DFT results

Measurements on K4UO2(CO3)3 (C2/c) find a density of 3.531 g/cm³ (agricolaite, calculated from X-ray cell, X-ray density). We ran r2SCAN on agricolaite (K<sub>4</sub>UO<sub>2</sub>(CO<sub>3</sub>)<sub>3</sub>) and found that its energy above the convex hull is 0.0 meV/atom, its energy of cohesion is 5.53 eV atom⁻¹, its mass per unit volume is 3.51 g/cm3 and its formation energy per atom including spin-orbit coupling is -2.220 eV atom⁻¹.
We ran r2SCAN on MgTi4Zn5 (P4/mmm) and found that its CIE L* is 77, its a* is 2, its color parameter b* is -4 and its C*<sub>ab</sub> is 4.
When hexagonal Zr<sub>3</sub>Co<sub>2</sub>CuAl<sub>3</sub> (P-62m) is calculated with r2SCAN, the ε<sub>1</sub> at 633 nm is 4.5 and the ε″(633 nm) is 31.
When hexagonal NbV<sub>6</sub>Sn<sub>6</sub> (P6/mmm) is calculated with r2SCAN, the spectral reflectance R(λ) at 450 nm is 45 %, the spectral reflectance R(λ) at 550 nm is 50 %, the spectral reflectance R(λ) at 633 nm is 51 % and the spectral reflectance R(λ) at 650 nm is 51 %.
We ran r2SCAN on triclinic Li<sub>6</sub>AsS<sub>5</sub>At (P1) and found that its energy above the convex hull is 0.0 meV/atom, its mass per unit volume is 2.95 g/cm3 and its formation energy per atom including spin-orbit coupling is -1.101 eV atom⁻¹.
We ran r2SCAN on orthorhombic La<sub>3</sub>Cu<sub>2</sub>Ga (Cmmm) and found that its number of electrons in occupied 4s states per Ga atom is 1.2, its mean energy of the filled gallium 4s states measured from the Fermi level is -6.03 eV, its number of electrons in occupied 4p states per Ga atom is 2.0 and its mean energy of the filled gallium 4p states measured from the Fermi level is -1.53 eV.
When MgMn3Pt12 (P4/mmm) is calculated with r2SCAN, the mean Bader effective charge Q<sub>B</sub> of Mg is 1.66 e, the mean Bader effective charge Q<sub>B</sub> of Mn is 1.13 e and the mean Bader effective charge Q<sub>B</sub> of Pt is -0.42 e.
We ran r2SCAN on orthorhombic Ga<sub>4</sub>SnS<sub>7</sub> (Pmn2<sub>1</sub>) and found that its bulk elastic modulus is 27 GPa.
When orthorhombic La<sub>2</sub>Mg<sub>4</sub>NiAu (Amm2) is calculated with r2SCAN, the number of electrons in occupied 5d states per Au atom is 9.6 and the mean energy of the filled gold 5d states measured from the Fermi level is -5.33 eV.
We ran r2SCAN on monoclinic EuGa<sub>2</sub>(SeO<sub>3</sub>)<sub>4</sub> (P2/m) and found that its saturation magnetic polarisation J<sub>s</sub> is 0.31 T.
When AcAg5S4 (P-1) is calculated with r2SCAN, the cell volume per atom is 24.2 Å3/atom.
We ran r2SCAN on cubic Na<sub>6</sub>O(PO<sub>4</sub>)Br (F-43m) and found that its number of electrons in occupied 3p states per P atom is 1.1, its occupied P 3p band center relative to the valence band maximum is -5.69 eV, its number of electrons in occupied 2p states per O atom is 5.2, its occupied O 2p band center relative to the valence band maximum is -2.64 eV, its number of electrons in occupied 4p states per Br atom is 5.7 and its occupied Br 4p band center relative to the valence band maximum is -2.56 eV.
We ran HSE06 on tetragonal K<sub>2</sub>CuMnCl<sub>6</sub> (I4/mmm) and found that its calculated electronic band gap is 1.34 eV.
We ran HSE06 on monoclinic Rb<sub>4</sub>HBr<sub>2</sub>Cl (P2/m) and found that its calculated electronic band gap is 4.68 eV.
We ran r2SCAN on orthorhombic YZnAl (Ima2) and found that its net magnetization is 0.09 μ_B/atom.
We ran r2SCAN on tetragonal Tb<sub>2</sub>InGe<sub>2</sub> (P4/mbm) and found that its spectral reflectance R(λ) at 450 nm is 53 %, its spectral reflectance R(λ) at 550 nm is 51 %, its spectral reflectance R(λ) at 633 nm is 58 % and its spectral reflectance R(λ) at 650 nm is 58 %.
When monoclinic Ti<sub>2</sub>V<sub>2</sub>C<sub>3</sub> (C2/m) is calculated with r2SCAN, the bulk elastic modulus is 218 GPa.
We ran r2SCAN on orthorhombic YZn<sub>2</sub>Al (Cmcm) and found that its C11 is 91.0 GPa, its C12 is 71.0 GPa, its C13 is 50.3 GPa, its C22 is 125 GPa, its C23 is 55.4 GPa and its C33 is 136 GPa.
We ran r2SCAN on CuInTiSe2S (Cmcm) and found that its absorptive part of the interband relative permittivity at 0.5 eV is 16, its absorptive part of the interband relative permittivity at 0.75 eV is 14, its absorptive part of the interband relative permittivity at 1 eV is 13, its absorptive part of the interband relative permittivity at 1.25 eV is 18, its absorptive part of the interband relative permittivity at 1.5 eV is 18 and its absorptive part of the interband relative permittivity at 2 eV is 14.
When LaMn4B4 (P2/c) is calculated with r2SCAN, the net magnetization is 0.00 μ_B/atom.
We ran r2SCAN on HfTi2Pd4As4 (Pm) and found that its enthalpy of formation is -0.78 eV atom⁻¹.
When monoclinic Ba<sub>2</sub>Au<sub>6</sub>ZnSn (C2/m) is calculated with r2SCAN, the bulk elastic modulus is 60 GPa.
We ran r²SCAN+rVV10 on Ca2AsP (P3m1) and found that its EFG tensor eigenvalue V<sub>zz</sub> for As is 35.1 ×10²¹ V/m², its asymmetry parameter η of the As EFG tensor is 0.00, its absolute value of the nuclear quadrupole coupling constant of arsenic is 264 MHz, its highest nuclear quadrupole resonance frequency of arsenic is 132 MHz, its EFG tensor eigenvalue V<sub>zz</sub> for P is 13.4 ×10²¹ V/m² and its asymmetry parameter η of the P EFG tensor is 0.00.
We ran r²SCAN+U on monoclinic CaCoP<sub>4</sub>O<sub>12</sub> (C2/c) and found that its average Bader volume of Ca is 11.8 Å^3, its average Bader volume of Co is 9.2 Å^3, its average Bader volume of P is 2.9 Å^3 and its average Bader volume of O is 16.3 Å^3.
When orthorhombic Y<sub>5</sub>MgRh<sub>6</sub> (Immm) is calculated with r2SCAN, the cell volume per atom is 19.1 Å3/atom.
We ran r²SCAN+rVV10 on monoclinic KAgHgSe<sub>2</sub> (C2/m) and found that its number of electrons in occupied 3p states per K atom is 6.0, its occupied K 3p band center relative to the valence band maximum is -13.98 eV, its number of electrons in occupied 4d states per Ag atom is 9.8, its occupied Ag 4d band center relative to the valence band maximum is -3.87 eV, its number of electrons in occupied 5d states per Hg atom is 9.9 and its occupied Hg 5d band center relative to the valence band maximum is -7.07 eV.
When TaCrB4 (Immm) is calculated with r²SCAN with spin–orbit coupling, the magnetocrystalline anisotropy K is 0.36 MJ/m³ and the MCA energy is 0.12 meV per magnetic atom.
We ran r2SCAN on Ca3Rh6Sn5 (Pmmn) and found that its bulk resistivity times mean free path along the axis where the product is largest is 85.2 ×10⁻¹⁶ Ω m².
When LaZn3Si (I4mm) is calculated with r2SCAN, the shear modulus μ is 57.2 GPa, the elastic modulus is 140 GPa, the Poisson ratio is 0.23, the mass per unit volume is 6.44 g/cm3, the bulk modulus under hydrostatic loading is 85.0 GPa and the universal anisotropy index (5G_V/G<sub>R</sub> + K<sub>V</sub>/K<sub>R</sub> − 6) is 0.32.
We ran r²SCAN+rVV10 on rhombohedral YH<sub>2</sub>Br (R-3m) and found that its nearest-neighbour Y–H distance is 2.17 Å and its nearest-neighbour Y–Br distance is 2.90 Å.
When tetragonal LiMgPdF<sub>6</sub> (P4<sub>2</sub>nm) is calculated with r2SCAN, the net magnetization is 0.11 μ_B/atom.
We ran r2SCAN on monoclinic Rh<sub>3</sub>Cu (C2/m) and found that its density of states at the Fermi level is 0.92 per eV per atom.